Simulation summary

With LAK on r2SCAN geometries, we obtain for a Ga atom (neighbours O at 1.80, 1.84 and 1.85 Å; nearest metal Zn at 2.88 Å; 1.98 Å from the defect) with the most spin in its sphere at an O vacancy (charge +1; the missing O was bonded to 2 Ga and 1 Zn; nearest metals Ga at 1.8 Å, Ga at 2.0 Å, Zn at 2.5 Å, Zn at 3.1 Å and In at 3.3 Å) in amorphous InGaZnO4 quenched at 270 K/ps (remark: a learned potential made the glass; this form is never the stable one in HSE06) an atomic s spin population ρ_s in the PAW sphere of 0.047 electrons, a n_p↑ − n_p↓ within the atomic PAW sphere of 0.064 electrons and an atomic d spin population ρ_d within the PAW radius of 0.006 electrons. Calculations on an In atom (neighbours O at 2.13, 2.23, 2.24, 2.25, 2.26 and 2.29 Å; nearest metal Ga at 3.34 Å; 2.57 Å from the defect) at interstitial H (charge +1; as a hydroxyl; nearest metals In at 2.6 Å, Zn at 2.6 Å, In at 2.6 Å, In at 2.6 Å and In at 2.7 Å) in amorphous In-Ga-Zn oxide (In:Ga:Zn = 5:1:3) with DFT-r2SCAN (remark: such values missed their lab check, which had only other elements; a learned potential made the glass) yield a ¹¹⁵In NMR quadrupolar coupling parameter C_Q of 130 MHz and an asymmetry η_Q of the quadrupole coupling tensor of 0.17. Calculations on the reaction 1/2 [RhCl3]2(g) + 3 SiH2Cl2(g) → Rh(s) + 3 SiHCl3(g) + 3/2 H2(g) with rev-vdW-DF2 (remark: this method missed its lab check, putting depositions too far uphill) yield an E_elec(products) − E_elec(reactants) of -4.18 eV, a reaction Gibbs energy at 200 °C with all gaseous species at partial pressures of 1 bar of -4.54 eV, a reaction Gibbs energy at 300 °C with all gaseous species at partial pressures of 1 bar of -4.61 eV and a reaction Gibbs energy at 400 °C with all gaseous species at partial pressures of 1 bar of -4.67 eV. Calculations on a Ga atom (neighbours O at 1.80, 1.83, 1.84 and 1.90 Å; nearest metal Zn at 2.77 Å; 3.07 Å from the defect) at an O vacancy (charge +1; the missing O was bonded to 1 Ga and 3 Zn; nearest metals Zn at 2.1 Å, Zn at 2.2 Å, Zn at 2.5 Å, Ga at 2.5 Å and Ga at 3.1 Å) in amorphous In-Ga-Zn oxide (In:Ga:Zn = 1:3:6) with HSE06 on r2SCAN geometries (remark: a learned potential made the glass; this form is never the stable one in HSE06) yield an atomic s spin population ρ_s in the PAW sphere of 0.002 electrons, a n_p↑ − n_p↓ within the atomic PAW sphere of 0.005 electrons and an atomic d spin population ρ_d within the PAW radius of 0.003 electrons. With ωB97M-V/SMD//B3LYP-D4, we obtain for the first intermediate in silicon nitride etching by aqueous HF, modeled as Si-N cleavage in the SiF3-NH2 cluster (3 further explicit waters, etchant at 1 mol/L, associative path; at this point: adduct) a Wiberg bond order between the central Si and the leaving N of 0.71, an IAO-derived charge of the silicon center of 2.02 e and an IAO charge on the leaving N of -0.99 e. With r2SCAN+rVV10, we obtain for a single Ru adatom on Ta(110) with 0.25 ML Cu substituted into the top layer (remark: not checked against measurements; the added element's arrangement is assumed) a minimum activation energy for surface diffusion by hopping of 1.094 eV and an activation energy for adatom exchange with a surface atom of 0.593 eV. With ωB97M-V//ωB97X-D3(BJ), we obtain for the gas-phase abstraction ZrCl4 + H → ZrCl3 + HCl (remark: this method missed its lab check on activation energies) a ΔH‡(298 K) relative to separated reactants on the doublet surface of 41.2 kJ/mol. With scalar-relativistic MP2, we obtain for the fluorine–rhenium neutral-atom pair in isolation (lowest potential curve found, separated-atom asymptote set to zero) (remark: not checked against measurements; lacks spin-orbit coupling, which matters here) a potential energy of interaction with the atoms 1.4 Å apart of 2.871 eV, a potential energy of interaction with the atoms 1.5 Å apart of -0.811 eV and a potential energy of interaction with the atoms 1.6 Å apart of -2.800 eV.